{"compound": "4H-SiC", "space_group": "P63mc", "system": "started as P63mc (form 2)", "method": "MEAM (force field)", "total-energy difference E − E_R3m [meV atom⁻¹]": 0.97}